| formula | space group | theory | formation energy from the elements [eV/atom] |
|---|---|---|---|
| F4NaSc | I4/mcm | r2SCAN | -3.82 |
| GaHg3 | Pm-3m | r2SCAN | 0.11 |
| Cs2CaSiTe4 | Fddd | r2SCAN+rVV10 | -1.05 |
| Tl2PbW2O8 | R-3m | r2SCAN+rVV10 | -1.89 |
| NaTaTe2 | P21/m | r2SCAN+rVV10 | -0.63 |
| As3GeK3Zn2 | P3m1 | r2SCAN | -0.51 |
| GeInLaO | P4/nmm | r2SCAN | -1.75 |
| AcBi2Li3 | P-3m1 | r2SCAN+rVV10 | -0.88 |
| AsBaH | Cmcm | r2SCAN | -0.83 |
| FeP4 | C2/c | r2SCAN | -0.34 |
| AcF4La3O4 | R3m | r2SCAN | -4.15 |
| K3PtH6 | P-3m1 | r2SCAN | -0.41 |
| Li2Ni5FeO8 | Cmmm | r2SCAN+U | -1.46 |
| AlBaBiSi | I4/mmm | r2SCAN | -0.49 |
| MgBe2Cl6 | Ccce | r2SCAN+rVV10 | -1.83 |
| RhSiV6 | Pm-3 | r2SCAN | -0.41 |
| K2P2S6 | Immm | r2SCAN | -0.80 |
| InPS4 | I-4 | r2SCAN+rVV10 | -0.49 |
| HgO2Pt | C2/m | optB86b-vdW | -0.36 |
| NbSbSi | P4/nmm | r2SCAN | -0.46 |
| As4K2Pb2S9 | P1 | r2SCAN+rVV10 | -0.54 |
| IrScSn | Pnma | r2SCAN | -0.79 |
| SrPdF4 | I4/mcm | r2SCAN | -2.84 |
| BiHf2KO6 | R3 | r2SCAN | -2.88 |